Calculated properties

GaAl3P3Sb [Cm], -1% uniaxial strain along [010]
functional: HISS
calculated smallest direct gap: 1.327 eV
total energy per atom referenced to zero strain: 0.928 meV per atom
longitudinal stress in uniaxial tension (+) or compression (−): -1.349 GPa